First-principles data

r2SCAN run on rhombohedral K4RhIr3Se8 (R-3m) finished: formation energy from the elements = -0.79 eV per atom